Task: estimate the r2SCAN result for CaSc₂S₄ (space group Pnma, No. 62).
Answer: scandium 3d occupation number per atom 1.6, sulfur 3p occupation number per atom 5.0 and mean energy of the filled sulfur 3p states measured from the valence band edge -2.26 eV

Task: estimate the GW (G0W0 from r2SCAN) result for CaMn(SO₄)₂ (space group C2/m, No. 12).
Answer: computed minimum direct band gap 7.59 eV, computed band gap in the presence of spin-orbit coupling 7.44 eV, QP renormalization factor Z_VBM 0.79 and spectral weight of the quasiparticle peak at the CBM 0.86

Q: What does r2SCAN give for LiHfCoSn (space group F4̄3m, No. 216)?
A: The mean Bader atomic volume of lithium is 3.0 Å³, the mean Bader atomic volume of hafnium is 15.7 Å³, the mean Bader atomic volume of cobalt is 17.8 Å³ and the mean Bader atomic volume of tin is 23.7 Å³.

Task: estimate the r2SCAN result for Ta₄Mn₃Co (space group Pmmm, No. 47).
Answer: NN Ta–Mn separation 2.63 angstrom and NN Ta–Co separation 2.64 angstrom

Task: estimate the r2SCAN+rVV10 result for La₂AuSb₄ (space group P4̄m2, No. 115).
Answer: unscreened plasma frequency 4.60 eV, Fermi velocity v_F (rms) 7.61 ×10⁵ m/s, ρ_0 × λ 19.5 ×10⁻¹⁶ Ω m², ω_p,min 1.80 eV, maximum plasma frequency 5.49 eV and ρ × λ (best axis) 13.9 ×10⁻¹⁶ Ω m²

Q: What does r2SCAN give for TlInAs2O7 (space group P-1)?
A: The indium 5p occupation number per atom is 0.7, the mean energy of the filled indium 5p states measured from the valence band edge is -4.03 eV, the arsenic 4s occupation number per atom is 0.6, the mean energy of the filled arsenic 4s states measured from the valence band edge is -8.67 eV, the arsenic 4p occupation number per atom is 1.2 and the mean energy of the filled arsenic 4p states measured from the valence band edge is -4.79 eV.

Q: What does r2SCAN give for Ti3Ir (space group Immm)?
A: The formation energy from the elements is -0.61 eV per atom.

Task: estimate the r2SCAN result for LiCa2Rh3 (space group R-3m).
Answer: Ca atomic magnetic moment μ(Ca) -0.03 Bohr magnetons and Rh atomic magnetic moment μ(Rh) 0.44 Bohr magnetons

Task: estimate the r2SCAN+rVV10 result for Na₄UZr₃Te₈ (space group R3̄m, No. 166).
Answer: D(E_F) 0.43 per eV per atom

Task: estimate the r2SCAN result for ZrNiZn₁₁ (space group C2/m, No. 12).
Answer: formation energy from the elements -0.20 eV per atom

Task: estimate the r2SCAN result for PdAgZn4 (space group C2/m).
Answer: PDOS(E_F) of palladium 4d orbitals per eV per atom of Pd 0.15, PDOS(E_F) of silver 4d orbitals per eV per atom of Ag 0.033 and PDOS(E_F) of zinc 3d orbitals per eV per atom of Zn 0.005

Task: estimate the r2SCAN+U+rVV10 result for TlMnAuCl₆ (space group C2, No. 5).
Answer: energy above hull (E_hull) 86 meV atom⁻¹, crystallographic density D_x 4.35 g/cc and ΔE_f with SOC -0.924 eV per atom

Task: estimate the r2SCAN result for CuSnAs (space group P3m1, No. 156).
Answer: bulk resistivity times mean free path along the axis where the product is largest 33.4 ×10⁻¹⁶ Ω m²

Task: estimate the r2SCAN result for LaCoIn (space group C2/m).
Answer: V_zz(La) -7.26 ×10²¹ V/m², La quadrupolar asymmetry parameter η_Q 0.76, unsigned quadrupole coupling constant (QCC) of La 36.1 MHz, position of the highest-frequency peak in the lanthanum NQR spectrum 7.27 MHz, V_zz(Co) 5.73 ×10²¹ V/m² and Co quadrupolar asymmetry parameter η_Q 0.78

Task: estimate the r2SCAN result for CaZn₂(AsO₄)₂ (space group P1̄, No. 2).
Answer: conduction-band effective mass at 30° from the a axis 0.40 m₀, electron mass 19° off the c-axis 0.44 m₀ and electron effective mass at 19° from the normal to the ac plane 0.46 m₀

Q: What does r2SCAN give for NiRhZn (space group P-3m1)?
A: The total magnetic moment per atom is 0.36 Bohr magnetons per atom.